- RbRhTe2 (R3m): GGA-PBEsol (remark: doubtful: two programs disagree under PBEsol) formation energy from the elements -0.57 eV/atom
- NaAlP2Se3S3 (P1): PET-OMat-S+D3(BJ) (machine-learned potential) formation energy from the elements -0.61 eV/atom